| formula | system | method | remark | result |
|---|---|---|---|---|
| amorphous mixed oxide of indium, gallium and zinc in the atomic proportions 1:1:2 | hydroxyl's O at an O vacancy holding two H (charge +2) | HSE06 on r2SCAN geometries | such values missed their lab check; a learned potential made the glass; some sites include a lasting rearrangement of the glass | size of the quadrupole coupling C_Q of ¹⁷O (mean over 5 sites) 5.30 MHz; size of the quadrupole coupling C_Q of ¹⁷O (lowest of 5 sites) 4.08 MHz; size of the quadrupole coupling C_Q of ¹⁷O (highest of 5 sites) 6.36 MHz; scatter (1σ) of the size of the quadrupole coupling C_Q of ¹⁷O (over 5 sites) 0.88 MHz |
| amorphous In-Ga-Zn oxide (In:Ga:Zn = 3:1:1) | hydroxyl's O at interstitial H (charge -1; with two electrons trapped on metals) | DFT-r2SCAN | such values missed their lab check; a learned potential made the glass; most sites may ionize in a larger cell; most sites include a lasting rearrangement of the glass; most sites are probably less stable than at charge +1 | size of the quadrupole coupling C_Q of ¹⁷O (mean over 15 sites) 5.99 MHz; size of the quadrupole coupling C_Q of ¹⁷O (lowest of 15 sites) 2.95 MHz; size of the quadrupole coupling C_Q of ¹⁷O (highest of 15 sites) 7.44 MHz; scatter (1σ) of the size of the quadrupole coupling C_Q of ¹⁷O (over 15 sites) 1.17 MHz; size of the quadrupole coupling C_Q of ¹⁷O (mean over the 5 sites where it's bonded to 2 In) 6.53 MHz; size of the quadrupole coupling C_Q of ¹⁷O (mean over the 3 sites where it's bonded to 2 In and 1 Zn) 4.99 MHz |